Relaxed structures from a DFT study of an N vacancy near the interface of Si3N4 on the polar faces of GaN

They can include metastable forms and reference structures, such as a clean host or a free molecule. Learned potentials proposed many of the starting structures, and made any amorphous part.

A periodic cell (Ga75H21N145Si50, charge +1), relaxed in r2SCAN:
291
Lattice="11.4786 0 0 -0.4415 11.4701 0 -0.2932 -0.2245 23.9293" pbc="T T T"
H 7.191 10.344 0.036
N 10.18 1.232 0.462
N 0.011 6.617 0.559
N 9.171 4.402 0.669
N 1.696 0.434 0.845
N 6.995 1.973 0.797
N 6.137 5.003 0.758
N 2.167 8.859 0.831
N 10.544 9.636 0.784
N 4.329 11.099 0.833
N 3.832 2.726 0.875
N 0.752 3.558 0.862
N 3.049 5.779 0.851
N 8.302 7.362 0.925
N 5.261 8.086 0.885
N 7.422 10.414 1.018
Ga 8.741 2.501 1.252
Ga 9.238 10.974 1.319
Ga 0.409 1.671 1.384
Ga 5.697 3.186 1.405
Ga 10.933 4.868 1.426
Ga 4.743 6.269 1.408
Ga 1.775 7.031 1.36
Ga 10.127 7.848 1.355
Ga 0.842 10.186 1.387
Ga 6.55 0.291 1.486
Ga 3.374 0.908 1.476
Ga 2.572 4.098 1.478
Ga 7.848 5.569 1.457
Ga 3.914 9.338 1.5
Ga 6.997 8.623 1.551
N 0.35 1.746 3.348
N 8.791 2.514 3.267
N 10.953 4.838 3.34
N 1.681 7.096 3.342
N 10.096 7.856 3.31
N 9.215 10.945 3.295
N 6.533 0.211 3.421
N 3.467 0.957 3.416
N 5.651 3.272 3.364
N 2.558 4.014 3.412
N 7.869 5.557 3.374
N 4.805 6.325 3.375
N 3.902 9.37 3.414
N 0.807 10.131 3.359
N 6.994 8.621 3.455
Ga 1.674 0.457 3.989
Ga 10.081 1.244 3.988
Ga 7.009 2.013 3.964
Ga 3.896 2.749 4.02
Ga 0.791 3.519 3.996
Ga 9.2 4.275 3.984
Ga 6.096 5.04 4.012
Ga 3.014 5.818 3.976
Ga -0.064 6.609 4.008
Ga 8.341 7.342 4.008
Ga 5.223 8.089 4.049
Ga 2.111 8.868 4.013
Ga 10.521 9.655 3.97
Ga 7.454 10.433 4.003
Ga 4.339 11.165 4.052
N 10.075 1.236 5.949
N 6.997 2.002 5.93
N 0.792 3.527 5.948
N 9.2 4.286 5.933
N 3.006 5.817 5.936
N 8.328 7.352 5.946
N 10.509 9.659 5.928
N 1.671 0.474 5.955
N 3.891 2.761 5.967
N 6.105 5.043 5.953
N -0.085 6.593 5.952
N 5.216 8.104 5.982
N 2.114 8.886 5.96
N 7.443 10.423 5.951
N 4.333 11.172 5.991
Ga 6.551 0.22 6.582
Ga 3.435 0.982 6.594
Ga 0.359 1.751 6.607
Ga 8.751 2.506 6.583
Ga 5.661 3.255 6.582
Ga 2.561 4.035 6.583
Ga 10.963 4.802 6.586
Ga 7.871 5.565 6.557
Ga 4.769 6.306 6.578
Ga 1.692 7.093 6.571
Ga 10.083 7.888 6.584
Ga 6.996 8.635 6.56
Ga 3.883 9.383 6.586
Ga 0.789 10.166 6.595
Ga 9.199 10.927 6.6
N 6.537 0.208 8.544
N 3.431 0.99 8.543
N 8.744 2.512 8.537
N 5.653 3.245 8.534
N 2.557 4.032 8.543
N 10.969 4.809 8.541
N 7.864 5.579 8.498
N 4.767 6.292 8.524
N 1.687 7.095 8.512
N 10.078 7.916 8.534
N 6.987 8.64 8.502
N 3.879 9.374 8.527
N 0.359 1.76 8.576
N 0.785 10.173 8.563
N 9.187 10.933 8.562
Ga 9.186 4.312 9.127
Ga 6.112 5.026 9.132
Ga -0.087 6.62 9.121
Ga 8.31 7.367 9.12
Ga 5.226 8.086 9.086
Ga 2.107 8.875 9.147
Ga 4.303 11.171 9.131
Ga 1.685 0.482 9.22
Ga 10.069 1.246 9.192
Ga 6.982 1.988 9.172
Ga 3.878 2.768 9.193
Ga 0.815 3.538 9.231
Ga 2.989 5.812 9.168
Ga 10.51 9.691 9.242
Ga 7.421 10.407 9.176
N -0.111 6.667 11.048
N 8.306 7.387 11.045
N 5.232 8.042 11.016
N 10.049 1.262 11.144
N 6.985 1.963 11.146
N 9.178 4.348 11.057
N 6.121 4.986 11.086
N 2.969 5.823 11.12
N 2.107 8.861 11.097
N 4.26 11.13 11.069
N 1.689 0.493 11.181
N 3.876 2.776 11.153
N 0.815 3.566 11.235
N 7.398 10.397 11.156
N 10.502 9.753 11.269
Ga 10.937 4.893 11.644
Ga 4.77 6.255 11.649
Ga 3.913 9.306 11.581
Ga 6.453 0.167 11.702
Ga 8.755 2.576 11.711
Ga 5.654 3.213 11.723
Ga 7.844 5.623 11.708
Ga 1.634 7.082 11.734
Ga 10.04 7.923 11.743
Ga 6.953 8.591 11.703
Ga 3.455 0.982 11.832
Ga 0.341 1.752 11.841
Ga 0.866 10.178 11.823
Ga 9.098 11.013 11.843
Ga 2.599 4.074 11.919
H 3.701 1.122 13.413
H 0.262 1.592 13.391
N 6.09 -0.005 13.545
N 4.989 6.083 13.543
N 8.91 2.949 13.578
N 10.774 5.251 13.575
N 8.036 5.755 13.629
N 6.885 8.275 13.615
N 4.03 8.741 13.552
N 1.347 7.269 13.683
N 9.901 7.855 13.661
N 1.475 10.025 13.706
N 3.029 4.262 13.794
N 5.623 3.089 13.854
H 4.325 9.674 13.9
N 9.005 -0.029 13.952
H 6.61 3.321 14.039
H -0.011 4.611 13.998
Si 9.136 4.582 14.091
Si 8.299 7.398 14.167
Si 5.37 7.602 14.152
Si 2.327 8.587 14.15
Si 4.653 4.595 14.304
Si -0.268 6.903 14.258
H 0.655 2.825 14.492
H 9.318 10.941 14.478
Si 5.637 1.319 14.582
Si 6.934 11.109 14.624
Si 8.854 1.697 14.736
Si 0.816 10.688 15.077
N 0.663 3.582 15.183
N 7.271 1.308 15.322
Si 2.28 4.14 15.314
N 1.551 0.834 15.544
N 10.651 10.714 15.625
N 9.251 4.365 15.761
N 4.611 0.462 15.905
N 10.18 1.909 15.882
N 5.276 7.531 15.892
N 8.273 7.756 15.893
N 6.41 10.054 15.874
N 3.335 2.888 15.973
N -0.383 6.843 16.011
N 4.908 4.859 16.059
Si 10.703 3.548 16.157
Si -0.072 0.841 16.306
Si 3.027 1.285 16.309
N 2.269 5.656 16.303
H 9.081 5.155 16.369
Si 2.807 9.271 16.389
Si 6.749 8.44 16.458
Si 4.106 6.293 16.589
N 1.276 9.801 16.63
Si 9.715 7.559 16.872
Si 5.232 10.853 16.917
H 6.337 2.172 17.067
Si 4.464 3.521 17.091
Si 0.689 5.913 17.134
Si -0.324 10.147 17.199
N 4.037 9.591 17.533
N -0.272 4.288 17.588
N 5.617 2.424 17.75
H 6.77 6.057 17.857
N 10.29 8.905 17.861
N -0.033 0.263 17.976
N 2.644 1.337 17.966
N 6.815 0.103 18.127
N 9.355 6.42 18.086
N 7.012 8.797 18.136
N 3.416 4.039 18.35
N 4.028 6.731 18.263
H 2.16 0.548 18.371
H 8.799 2.109 18.64
N 0.609 6.809 18.629
Si 7.883 5.989 18.817
Si 3.819 8.372 18.843
Si 7.423 10.393 18.835
N 9.735 2.204 19.028
Si 2.65 2.673 19.024
Si 10.09 3.901 18.976
Si 5.919 1.291 19.121
N 8.328 4.4 19.297
Si 10.557 6.5 19.34
Si 10.449 0.679 19.391
Si 3.888 5.333 19.375
N 9.051 10.686 19.413
N 2.294 8.644 19.621
Si 10.152 9.273 19.582
Si 6.544 8.235 19.725
N 5.01 -0.002 19.959
N 1.218 2.919 19.982
N 5.384 4.704 20.107
N 10.878 4.964 20.063
Si 1.581 7.126 20.082
N 4.895 8.402 20.112
N 3.76 2.264 20.241
N 2.407 5.612 20.287
N 7.43 6.895 20.264
N 9.88 7.762 20.283
N 6.808 9.865 20.347
N 6.458 2.362 20.4
Si 7.104 3.969 20.398
N 0.044 9.816 20.53
N 2.158 0.249 20.555
Si 1.006 4.531 20.636
Si 1.799 9.989 20.672
Si 3.772 0.682 20.885
Si 4.951 3.204 20.865
Si 4.956 9.987 20.862
H -0.323 10.64 21.031
N 11.007 0.875 21.145
Si 1.139 1.528 21.101
Si 8.697 7.375 21.471
N 0.674 7.302 21.629
H 0.169 8.186 21.552
N 3.25 9.992 21.744
Si 7.385 10.139 21.956
N 7.347 4.282 22.134
N 8.426 0.313 22.166
N 0.702 4.781 22.339
N 8.265 8.751 22.345
N 9.515 6.011 22.357
H 7.614 0.835 22.516
N 4.122 0.969 22.537
Si 9.842 1.249 22.521
N 10.115 3.006 22.52
N 4.552 3.612 22.471
H 5.491 6.116 22.508
N 5.648 10.266 22.453
N 1.675 2.278 22.567
Si -0.209 6.194 22.69
Si 8.95 4.372 22.82
Si 5.793 4.736 22.942
Si 4.125 10.875 23.036
Si 3.424 2.414 23.091
Si 0.364 3.314 23.078
H 1.935 8.635 23.74
H 10.172 9.392 23.693
H 7.965 7.289 23.844
H 4.996 7.906 23.795

A periodic cell (Ga75H21N145Si50, charge +3), relaxed in r2SCAN:
291
Lattice="11.4786 0 0 -0.4415 11.4701 0 -0.2932 -0.2245 23.9293" pbc="T T T"
H 7.189 10.314 0.03
N 10.161 1.213 0.444
N 0.014 6.583 0.595
N 9.179 4.385 0.705
N 1.689 0.412 0.824
N 6.989 1.947 0.779
N 6.116 4.962 0.77
N 3.044 5.762 0.842
N 2.16 8.838 0.85
N 10.537 9.612 0.784
N 4.313 11.087 0.831
N 3.838 2.698 0.859
N 0.755 3.542 0.858
N 8.295 7.339 0.917
N 5.252 8.065 0.896
N 7.412 10.391 1.01
Ga 8.726 2.482 1.272
Ga 9.23 10.949 1.32
Ga 0.405 1.65 1.376
Ga 5.695 3.151 1.429
Ga 4.732 6.251 1.425
Ga 1.782 7.013 1.394
Ga 10.118 7.828 1.372
Ga 0.836 10.167 1.398
Ga 6.541 0.27 1.49
Ga 3.358 0.888 1.489
Ga 2.579 4.08 1.482
Ga 10.939 4.84 1.462
Ga 7.834 5.55 1.469
Ga 3.908 9.319 1.516
Ga 6.988 8.599 1.559
N 0.347 1.729 3.338
N 8.783 2.498 3.269
N 10.091 7.838 3.318
N 9.209 10.929 3.289
N 6.526 0.194 3.42
N 3.459 0.942 3.421
N 5.646 3.252 3.373
N 2.56 3.999 3.413
N 10.954 4.82 3.362
N 7.861 5.543 3.378
N 4.798 6.31 3.384
N 1.68 7.08 3.361
N 3.897 9.357 3.424
N 0.803 10.117 3.364
N 6.99 8.605 3.457
Ga 1.666 0.44 3.999
Ga 10.078 1.228 3.985
Ga 7.004 1.994 3.975
Ga 3.89 2.731 4.03
Ga 0.792 3.5 4.001
Ga 9.193 4.262 3.989
Ga 6.088 5.027 4.019
Ga 3.012 5.803 3.996
Ga -0.066 6.596 4.025
Ga 8.334 7.328 4.017
Ga 2.108 8.855 4.025
Ga 10.517 9.641 3.974
Ga 7.448 10.416 4.006
Ga 5.219 8.076 4.058
Ga 4.333 11.15 4.062
N 10.073 1.228 5.942
N 6.992 1.992 5.934
N 0.791 3.516 5.949
N 9.194 4.28 5.932
N 10.508 9.649 5.931
N 1.668 0.458 5.966
N 3.886 2.747 5.977
N 6.098 5.038 5.956
N 3.004 5.811 5.954
N -0.086 6.586 5.968
N 8.32 7.344 5.951
N 5.211 8.098 5.987
N 2.112 8.875 5.97
N 7.44 10.413 5.952
N 4.328 11.159 6.003
Ga 6.55 0.21 6.581
Ga 3.431 0.969 6.601
Ga 0.354 1.741 6.6
Ga 8.75 2.499 6.574
Ga 5.659 3.253 6.577
Ga 2.556 4.028 6.583
Ga 10.956 4.79 6.581
Ga 7.865 5.558 6.56
Ga 4.771 6.305 6.589
Ga 1.691 7.088 6.59
Ga 10.074 7.88 6.586
Ga 6.988 8.626 6.567
Ga 3.877 9.367 6.598
Ga 0.787 10.147 6.603
Ga 9.198 10.919 6.593
N 6.537 0.206 8.545
N 8.744 2.514 8.522
N 5.65 3.255 8.529
N 2.552 4.032 8.543
N 10.961 4.798 8.537
N 7.857 5.578 8.499
N 4.773 6.304 8.536
N 1.688 7.098 8.542
N 10.066 7.913 8.536
N 6.975 8.637 8.51
N 3.87 9.361 8.545
N 3.428 0.977 8.569
N 0.358 1.755 8.571
N 0.789 10.151 8.582
N 9.192 10.933 8.553
Ga 6.984 1.999 9.147
Ga 9.174 4.311 9.122
Ga 6.109 5.036 9.142
Ga -0.102 6.612 9.099
Ga 8.298 7.363 9.122
Ga 5.221 8.093 9.127
Ga 4.316 11.144 9.113
Ga 1.659 0.465 9.193
Ga 10.063 1.25 9.175
Ga 3.882 2.777 9.157
Ga 0.808 3.536 9.219
Ga 3.005 5.81 9.16
Ga 2.115 8.871 9.198
Ga 10.502 9.684 9.236
Ga 7.43 10.402 9.16
N -0.136 6.652 11.026
N 8.292 7.389 11.049
N 10.055 1.281 11.121
N 6.988 1.991 11.109
N 3.879 2.775 11.143
N 9.155 4.353 11.056
N 6.107 5.008 11.096
N 2.999 5.811 11.112
N 5.229 8.074 11.065
N 7.416 10.407 11.134
N 4.279 11.117 11.078
N 1.667 0.471 11.196
N 0.809 3.567 11.23
N 2.113 8.858 11.198
N 10.489 9.756 11.265
Ga 6.495 0.194 11.634
Ga 3.451 0.973 11.569
Ga 10.91 4.882 11.628
Ga 8.752 2.579 11.702
Ga 5.668 3.238 11.72
Ga 7.83 5.632 11.724
Ga 4.779 6.287 11.708
Ga 1.616 7.008 11.662
Ga 10.027 7.923 11.72
Ga 6.966 8.616 11.722
Ga 3.947 9.322 11.739
Ga 0.324 1.764 11.834
Ga 9.105 11.04 11.827
Ga 2.59 4.077 11.89
Ga 0.817 10.167 11.861
H 3.785 1.148 13.438
H 0.282 1.555 13.384
N 6.178 0.132 13.481
N 8.911 2.944 13.576
N 10.734 5.22 13.566
N 5.061 6.111 13.598
N 1.309 7.122 13.646
N 9.901 7.851 13.635
N 6.893 8.335 13.639
N 3.931 8.63 13.64
N 8.03 5.773 13.66
N 9.055 0.052 13.845
N 5.535 3.063 13.799
N 3.012 4.289 13.755
Si 2.282 8.471 13.786
N 1.381 9.889 13.797
H -0.041 4.582 13.963
H 6.522 3.141 14.07
Si 9.107 4.571 14.096
Si 5.112 1.236 14.232
Si -0.308 6.86 14.212
Si 8.299 7.422 14.159
Si 5.326 7.688 14.182
Si 4.632 4.644 14.291
H 0.521 2.738 14.391
H 9.309 10.98 14.408
Si 6.999 11.232 14.538
Si 8.939 1.708 14.744
N 0.619 3.472 15.105
Si 2.232 3.973 15.21
Si 0.802 10.411 15.263
N 7.432 1.333 15.46
N 1.597 0.584 15.601
N 10.586 10.646 15.645
N 4.731 0.563 15.824
N 3.298 2.709 15.807
N 9.252 4.312 15.767
N 10.245 1.853 15.883
N 5.562 7.803 15.889
N 8.383 7.847 15.899
N 4.805 4.756 16.045
N -0.391 6.801 15.98
N 6.782 10.384 15.987
Si 10.701 3.48 16.138
Si -0.034 0.758 16.289
Si 3.068 1.123 16.268
Si 6.954 8.73 16.317
H 9.092 5.096 16.383
N 2.111 5.379 16.355
H 3.392 9.537 16.572
Si 6.44 0.607 16.674
Si 4.546 3.252 16.848
N 1.004 9.535 16.84
Si 9.753 7.549 16.871
Si 0.592 5.774 17.054
Si 3.614 5.353 17.202
Si -0.567 10.118 17.247
N 3.393 8.808 17.279
Si 4.834 7.954 17.397
N 5.773 2.212 17.558
N -0.262 4.241 17.565
H 6.592 2.809 17.717
H 6.963 5.948 17.792
N 2.694 1.273 17.929
N -0.121 0.233 17.999
Si 1.824 8.573 17.956
N 10.084 8.897 17.986
N 9.512 6.381 18.087
N 6.504 8.708 18.088
N 3.591 3.92 18.153
N 4.288 6.544 18.211
N 6.981 0.303 18.318
H 2.257 0.485 18.388
N 0.843 6.969 18.434
Si 8.033 5.955 18.8
Si 2.789 2.654 18.925
Si 7.298 10.404 18.928
N 9.782 2.255 19.045
Si 10.197 3.938 19.008
H 8.767 2.238 19.076
Si 5.818 1.231 19.296
Si 10.734 6.608 19.294
Si 10.391 0.684 19.393
N 8.472 4.424 19.417
N 8.941 10.678 19.508
N 1.992 8.797 19.67
Si 10.078 9.31 19.735
Si 6.469 8.086 19.797
N -0.314 5.082 19.945
Si 4.346 6.186 19.933
N 4.052 2.132 19.997
N 1.472 3.001 20.006
N 4.531 11.247 19.989
N 5.494 4.847 20.215
N 7.577 6.891 20.189
N 10.018 7.734 20.337
N 6.677 9.702 20.342
N 6.491 2.464 20.358
N 2.627 5.82 20.398
Si 1.702 7.254 20.357
N 4.878 7.868 20.387
N 2.148 0.301 20.545
Si 7.194 4.028 20.492
Si 1.224 4.61 20.663
Si 3.795 0.631 20.843
Si 4.974 3.302 20.791
N -0.11 9.908 20.774
Si 1.639 10.077 20.799
Si 4.746 9.665 20.915
N 10.991 0.948 21.121
Si 1.143 1.586 21.084
H -0.472 10.775 21.201
Si 8.778 7.332 21.472
H 0.195 8.226 21.718
N 0.735 7.357 21.797
N 3.118 9.87 21.811
Si 7.301 10.066 21.948
N 8.372 0.258 22.159
N 7.37 4.295 22.209
N 0.77 4.782 22.335
N 8.272 8.718 22.282
N 4.501 3.598 22.4
N 9.575 5.97 22.35
N 5.551 10.108 22.441
N 4.114 0.925 22.487
Si 9.806 1.239 22.534
N 10.122 3.013 22.521
H 7.589 0.77 22.591
N 1.68 2.268 22.565
H 5.468 6.088 22.56
Si -0.172 6.166 22.757
Si 8.975 4.36 22.879
Si 5.772 4.702 22.967
Si 4.081 10.823 23.043
Si 3.427 2.373 23.085
Si 0.379 3.313 23.078
H 10.18 9.373 23.692
H 7.95 7.259 23.836
H 4.987 7.893 23.806
H 1.933 8.609 23.76

A periodic cell (Ga75H21N145Si50, charge +2, net moment 1 μB), relaxed in r2SCAN:
291
Lattice="11.4786 0 0 -0.4415 11.4701 0 -0.2932 -0.2245 23.9293" pbc="T T T"
H 7.195 10.35 0.03
N 10.192 1.231 0.458
N 0.019 6.625 0.555
N 9.176 4.408 0.667
N 6.998 1.979 0.788
N 6.142 5.013 0.751
N 3.058 5.785 0.839
N 2.181 8.865 0.807
N 10.546 9.643 0.76
N 4.336 11.103 0.832
N 3.84 2.736 0.874
N 0.75 3.576 0.863
N 8.305 7.37 0.915
N 5.266 8.093 0.876
N 1.699 0.467 1.02
N 7.429 10.418 1.011
Ga 8.735 2.517 1.252
Ga 10.125 7.846 1.346
Ga 9.237 10.979 1.318
Ga 0.335 1.757 1.421
Ga 5.716 3.206 1.405
Ga 10.929 4.892 1.427
Ga 4.752 6.276 1.405
Ga 1.782 7.028 1.354
Ga 0.83 10.112 1.383
Ga 6.571 0.298 1.486
Ga 3.48 0.945 1.506
Ga 2.578 4.112 1.48
Ga 7.851 5.579 1.454
Ga 7.002 8.627 1.548
Ga 3.93 9.338 1.5
N 8.799 2.521 3.263
N 10.959 4.847 3.338
N 1.687 7.11 3.332
N 10.106 7.868 3.299
N 0.818 10.155 3.329
N 9.222 10.954 3.287
N 6.54 0.219 3.417
N 3.472 0.965 3.42
N 0.358 1.753 3.353
N 5.658 3.279 3.359
N 2.564 4.024 3.408
N 7.876 5.565 3.369
N 4.811 6.332 3.369
N 7 8.628 3.449
N 3.909 9.378 3.408
Ga 1.682 0.47 4.015
Ga 10.075 1.249 3.999
Ga 7.015 2.021 3.971
Ga 3.906 2.771 4.03
Ga 0.8 3.542 4.008
Ga 9.205 4.285 3.987
Ga 6.104 5.051 4.014
Ga 3.023 5.83 3.98
Ga -0.058 6.619 4.009
Ga 8.348 7.35 4.009
Ga 2.126 8.873 4.012
Ga 10.52 9.664 3.968
Ga 7.458 10.437 4.006
Ga 5.233 8.093 4.051
Ga 4.355 11.165 4.061
N 10.083 1.243 5.947
N 7.004 2.008 5.929
N 0.799 3.533 5.948
N 9.207 4.292 5.93
N 6.111 5.05 5.95
N 3.012 5.825 5.933
N -0.078 6.601 5.947
N 8.336 7.359 5.942
N 2.118 8.897 5.949
N 10.521 9.668 5.916
N 7.451 10.43 5.948
N 1.678 0.48 5.957
N 3.898 2.767 5.966
N 5.222 8.111 5.978
N 4.339 11.18 5.989
Ga 6.561 0.227 6.589
Ga 3.445 0.99 6.605
Ga 0.363 1.76 6.618
Ga 8.757 2.514 6.59
Ga 5.67 3.263 6.588
Ga 2.568 4.044 6.591
Ga 10.967 4.811 6.59
Ga 7.878 5.572 6.561
Ga 4.776 6.313 6.582
Ga 1.698 7.1 6.574
Ga 10.09 7.894 6.586
Ga 7.003 8.641 6.564
Ga 3.89 9.389 6.59
Ga 0.795 10.17 6.606
Ga 9.206 10.932 6.604
N 6.543 0.212 8.544
N 3.437 0.995 8.545
N 8.751 2.516 8.536
N 5.659 3.249 8.534
N 2.564 4.037 8.542
N 10.976 4.814 8.539
N 7.871 5.584 8.496
N 4.774 6.296 8.523
N 1.694 7.101 8.509
N 10.085 7.923 8.531
N 6.994 8.645 8.501
N 3.885 9.378 8.524
N 0.366 1.764 8.577
N 0.792 10.178 8.563
N 9.195 10.937 8.559
Ga 9.193 4.317 9.131
Ga 6.12 5.03 9.137
Ga -0.08 6.626 9.124
Ga 8.318 7.371 9.123
Ga 5.232 8.09 9.09
Ga 4.31 11.174 9.136
Ga 1.691 0.487 9.227
Ga 10.075 1.25 9.198
Ga 6.989 1.992 9.177
Ga 3.886 2.773 9.2
Ga 0.822 3.544 9.237
Ga 2.996 5.818 9.172
Ga 2.114 8.879 9.153
Ga 10.516 9.695 9.249
Ga 7.428 10.411 9.181
N -0.104 6.669 11.047
N 8.313 7.389 11.045
N 5.238 8.045 11.016
N 10.056 1.263 11.146
N 6.992 1.964 11.146
N 9.185 4.349 11.057
N 6.127 4.988 11.086
N 2.976 5.825 11.12
N 2.115 8.863 11.098
N 4.267 11.132 11.07
N 1.696 0.495 11.182
N 3.883 2.779 11.154
N 0.822 3.569 11.235
N 7.405 10.399 11.156
N 10.509 9.755 11.27
Ga 10.944 4.895 11.646
Ga 3.921 9.308 11.586
Ga 6.459 0.169 11.705
Ga 8.762 2.577 11.713
Ga 5.662 3.215 11.727
Ga 7.851 5.625 11.71
Ga 4.777 6.257 11.652
Ga 1.641 7.084 11.736
Ga 10.047 7.925 11.746
Ga 6.96 8.593 11.706
Ga 3.462 0.984 11.836
Ga 0.347 1.755 11.845
Ga 0.873 10.18 11.827
Ga 9.104 11.015 11.849
Ga 2.606 4.076 11.922
H 3.703 1.121 13.415
H 0.272 1.595 13.395
N 6.096 -0.007 13.546
N 4.995 6.081 13.545
N 8.915 2.948 13.58
N 10.782 5.249 13.576
N 8.043 5.754 13.63
N 6.892 8.274 13.617
N 4.037 8.741 13.553
N 1.355 7.267 13.684
N 9.909 7.854 13.662
N 1.484 10.024 13.706
N 3.038 4.258 13.796
N 5.632 3.087 13.855
H 4.332 9.673 13.903
N 9.012 -0.031 13.952
H 6.618 3.319 14.041
H -0.003 4.609 13.997
Si 9.143 4.58 14.093
Si 8.306 7.396 14.167
Si 5.377 7.6 14.153
Si 2.334 8.585 14.15
Si 4.661 4.592 14.305
Si -0.26 6.9 14.258
H 0.664 2.821 14.495
H 9.324 10.939 14.478
Si 5.645 1.318 14.584
Si 6.941 11.105 14.625
Si 8.86 1.695 14.738
Si 0.823 10.686 15.077
N 0.671 3.578 15.187
N 7.277 1.304 15.326
Si 2.288 4.136 15.315
N 1.557 0.831 15.549
N 10.658 10.71 15.624
N 9.259 4.364 15.763
N 4.617 0.459 15.908
N 10.185 1.906 15.885
N 5.281 7.528 15.893
N 8.279 7.75 15.894
N 6.417 10.05 15.876
N 3.343 2.883 15.977
N -0.374 6.838 16.012
N 4.916 4.855 16.062
Si 10.71 3.544 16.157
Si -0.067 0.837 16.304
Si 3.034 1.281 16.312
N 2.279 5.651 16.306
H 9.089 5.155 16.369
Si 2.814 9.267 16.388
Si 6.756 8.435 16.456
Si 4.113 6.289 16.588
N 1.284 9.798 16.632
Si 9.721 7.552 16.869
Si 5.238 10.848 16.915
H 6.34 2.164 17.067
Si 4.472 3.517 17.092
Si 0.698 5.91 17.131
Si -0.317 10.141 17.195
N 4.043 9.587 17.536
N -0.265 4.279 17.592
N 5.625 2.42 17.755
H 6.772 6.054 17.862
N 10.298 8.898 17.859
N -0.029 0.256 17.976
N 2.651 1.33 17.973
N 6.822 0.096 18.13
N 9.361 6.415 18.086
N 7.018 8.789 18.137
N 4.036 6.725 18.265
H 2.155 0.543 18.366
N 3.424 4.03 18.356
H 8.814 2.102 18.612
N 0.617 6.802 18.63
Si 7.89 5.985 18.816
Si 3.827 8.367 18.84
Si 7.429 10.384 18.832
N 9.736 2.197 19.034
Si 2.657 2.666 19.028
Si 10.094 3.896 18.975
Si 5.933 1.284 19.12
N 8.334 4.396 19.299
Si 10.564 6.492 19.336
Si 10.448 0.669 19.38
Si 3.894 5.329 19.374
N 9.055 10.676 19.414
N 2.302 8.637 19.621
Si 10.159 9.265 19.576
Si 6.549 8.227 19.723
N 5.018 -0.004 19.967
N 1.23 2.911 20.005
N 5.389 4.701 20.113
N 10.884 4.957 20.067
Si 1.59 7.12 20.078
N 4.901 8.397 20.114
N 3.753 2.262 20.261
N 2.414 5.606 20.289
N 7.438 6.891 20.268
N 9.892 7.754 20.284
N 6.813 9.859 20.349
N 6.462 2.358 20.405
Si 7.107 3.966 20.394
N 0.051 9.807 20.529
N 2.161 0.239 20.563
Si 1.012 4.529 20.632
Si 1.806 9.977 20.667
Si 3.775 0.677 20.886
Si 4.957 3.2 20.863
Si 4.969 9.981 20.858
H -0.319 10.631 21.024
N 11.006 0.866 21.146
Si 1.137 1.512 21.099
Si 8.707 7.373 21.466
H 0.172 8.174 21.549
N 0.686 7.295 21.63
N 3.254 9.983 21.75
Si 7.397 10.133 21.951
N 7.348 4.284 22.134
N 8.428 0.311 22.171
N 0.717 4.767 22.341
N 8.285 8.752 22.348
N 9.524 6.007 22.358
H 7.611 0.834 22.505
N 4.114 0.958 22.547
Si 9.84 1.252 22.5
N 10.112 3.004 22.522
N 4.555 3.609 22.473
H 5.485 6.12 22.501
N 5.659 10.259 22.456
N 1.65 2.216 22.612
Si -0.198 6.186 22.681
Si 8.948 4.377 22.816
Si 5.796 4.743 22.933
Si 4.138 10.866 23.028
Si 3.437 2.414 23.087
Si 0.352 3.308 23.076
H 1.956 8.621 23.715
H 10.147 9.382 23.67
H 7.966 7.3 23.834
H 5.002 7.912 23.785
